Rb2LiAgThO4 (Cm) by MACE-MPA-0 (machine-learned potential) → energy of formation -2.08 eV/atom
KAlTe2 (I4/mcm, tetragonal) by PBEsol → energy of formation -0.76 eV/atom
ordered Sc0.2In0.8N (I-4m2, tetragonal) by PET-OMat-S+D3(BJ) (machine-learned potential) → energy of formation -0.38 eV/atom
RuIrNi2Al4 (Pmm2, orthorhombic) by MS2 → energy of formation -0.75 eV/atom
Ta2V4N3 (C2/m, monoclinic) by PET-OMat-S (machine-learned potential) → energy of formation -0.94 eV/atom
SnPb5Te6 (P-31m, trigonal) by r²SCAN → energy of formation -0.42 eV/atom
Al6As5Sb (P3m1) by LAK (remark: doubtful: it includes the strain energy of another functional's geometry) → energy of formation -0.48 eV/atom
AuInSe2 (R3m, rhombohedral) by PBEsol → energy of formation -0.12 eV/atom
ordered Ba0.5Sr0.5YSe3 (Cm, monoclinic) by optB88-vdW (remark: doubtful: it includes the strain energy of another functional's geometry) → energy of formation -1.89 eV/atom
Y3AlIn2O9 (Cc, monoclinic) by r²SCAN → energy of formation -3.10 eV/atom
YZrPt4Al2 (P-6m2) by PBEsol → energy of formation -1.15 eV/atom
ScNbV4 (F-43m, cubic) by WC → energy of formation 0.12 eV/atom
Cd2BeS2Te (I-4m2) by LDA → energy of formation -0.59 eV/atom
CaSn2Sb (P4/mmm, tetragonal) by SOGGA → energy of formation -0.50 eV/atom
Ca2RuN2 (I4/mmm, tetragonal) by r²SCAN+rVV10 → energy of formation -0.76 eV/atom
TiRuW2N4 (Amm2) by r²SCAN+SOC → energy of formation -0.55 eV/atom
cadmium selenogallate (P-42m, tetragonal) by SCAN+rVV10 → energy of formation -0.64 eV/atom
In4As3Bi (Amm2) by r²SCAN → energy of formation -0.27 eV/atom
Hf2HgI2Br2 (C2/m) by r²SCAN → energy of formation -1.01 eV/atom
Li2MgI4 (C2/m, monoclinic) by PBEsol → energy of formation -1.29 eV/atom
ordered Ba0.5Ca0.5ZnSn (P-3m1, trigonal) by r²SCAN+SOC → energy of formation -0.61 eV/atom
NaAlSe2 (I-42d) by PBEsol → energy of formation -1.00 eV/atom
L12 AlCu3 by HSE06 → energy of formation -0.19 eV/atom; vs experiment: AlCu3 (phase not stated): formation enthalpy = -16.8 kcal/mol (298 K)
NbCoNiSi2 (I-4m2, tetragonal) by PBEsol → energy of formation -0.63 eV/atom